Calculated properties

Crystal	Space group	Functional	Calculated bandgap [eV]
ilmenite-type ZnSiO3	R-3	HSE06+D3	6.22
LiMgOF	P4/mmm	HSEsol	7.36
NaCaBiMoO6	P21	DFT-HSE06	4.05
hexagonal Ba5CuO13P3	P63/m	DFT-HSE06	4.21